Calculated properties

Crystal  System  Method  Remark  Quadrupole coupling C_Q of ⁶⁷Zn [MHz]
amorphous InGaZnO4 (cooled at 270 K/ps)  Zn atom (bonded to 4 O; 2.55 Å from the defect) at an O vacancy holding one H (charge -1; as H on metal; the missing O was bonded to 1 In, 1 Ga and 2 Zn; nearest metals Ga at 1.9 Å, Zn at 2.1 Å, In at 2.3 Å, Ga at 2.4 Å and Zn at 2.5 Å)  HSE06 on r2SCAN geometries  such values missed their lab check; a learned potential made the glass; metals trap two of the electrons, and in HSE06 such forms are almost never as stable as charge +1; the sign means little, as η is near 1  -48.3